First-principles data

At the PBEsol+D3 level, GaAl4P2As3 (space group R3m) shows a CBM effective mass of 0.33 m_e. At the PBEsol+D3 level, C10H12N4O5Te (space group P1) (remark: doubtful) shows a CBM effective mass of 4.52 m_e. According to DFT (PBEsol), CsKCdPb (space group Ama2) (remark: doubtful: the gap is so narrow that the bands may be inverted) has a CBM effective mass of 0.50 m_e. At the DFT (PBEsol) level, Ga3AlP4 (space group Cm) (remark: doubtful) shows a CBM effective mass of 0.35 m_e. At the DFT (PBEsol) level, Na2ZnSiSe4 (space group I-4) (at 4 GPa) shows a CBM effective mass of 0.20 m_e. According to DFT (PBEsol), monoclinic LiNb₃O₈ (lithium triniobate) (space group P2₁/c) (remark: doubtful: two programs disagree under PBEsol) has a CBM effective mass of 2.16 m_e. At the rev-vdW-DF2 level, tetragonal SbOBr (antimony oxybromide) (space group P4/nmm) (biaxially strained by +1.5% in the (001) plane) shows a CBM effective mass of 0.39 m_e. According to HSE06+D3, tetragonal CClN (space group I4mm) (under 1.5 GPa pressure) (remark: doubtful: two programs disagree under rVV10) has a CBM effective mass of 1.10 m_e. According to r2SCAN meta-GGA, tetragonal Cu₃Al₃SiSe₈ (space group P4̄) has a CBM effective mass of 0.21 m_e. According to r²SCAN+D3(BJ), monoclinic ordered Al₀.₅Ga₀.₅Se (space group Cm) (remark: doubtful) has a CBM effective mass of 0.44 m_e. At the rev-vdW-DF2 level, monoclinic AgAuCl₄ (silver tetrachloroaurate) (space group C2/m) (remark: doubtful) shows a CBM effective mass of 1.33 m_e. At the r²SCAN+D3(BJ) level, C24H14N2O2Se2 (space group P21/c) (remark: doubtful: two programs disagree under rVV10) shows a CBM effective mass of 4.36 m_e. At the HSE06 hybrid DFT level, tetragonal ordered In₀.₂₅Sc₀.₂₅Al₀.₅N (space group I4̄m2) (at the lattice parameters of YScAl₂N₄) shows a CBM effective mass of 0.21 m_e. According to AM05, orthorhombic barium magnesium oxide BaMg₂O₃ (space group Immm) has a CBM effective mass of 0.55 m_e. At the TM level, orthorhombic SnI₃Br (space group Pmn2₁) (remark: doubtful) shows a CBM effective mass of 1.34 m_e. At the r²SCAN+D3(BJ) level, monoclinic Mo₃S₄Se₂ (space group Cm) (remark: doubtful) shows a CBM effective mass of 0.65 m_e. At the DFT (PBEsol) level, calcite-type manganese carbonate (uniaxial ε_[0001] = +2%, ε_⊥ = 0) shows a CBM effective mass of 1.52 m_e. At the r2SCAN meta-GGA level, NaSbO3 (space group Cmcm) (-1% uniaxial strain along [010]) shows a CBM effective mass of 0.44 m_e. According to r²SCAN+rVV10, C5FeO5 (space group C2/c) (-1.2% biaxial strain in the (100) plane) has a CBM effective mass of 3.62 m_e. At the DFT (PBEsol) level, Zn7Se6Te (space group R3m) shows a CBM effective mass of 0.08 m_e. At the DFT (PBEsol) level, orthorhombic ordered Zr₀.₅Ti₀.₅O₂ (space group Pmmm) (uniaxially strained by -1.2% along [010]) (remark: doubtful) shows a CBM effective mass of 0.92 m_e. At the r2SCAN meta-GGA level, monoclinic ordered Hg₀.₂Mg₀.₄Zn₀.₄Se₀.₂Te₀.₈ (space group Cm) (biaxially strained by +1% in the (010) plane) shows a CBM effective mass of 0.11 m_e. According to rVV10, triclinic MnC₁₈N₅H₁₆O₄ (space group P1̄) (remark: doubtful) has a CBM effective mass of 3.07 m_e. At the HSE06 hybrid DFT level, monoclinic barium zirconium sulfide BaZrS₄ (space group C2/c) (at the lattice parameters of BaTiS₄) (remark: doubtful) shows a CBM effective mass of 1.32 m_e.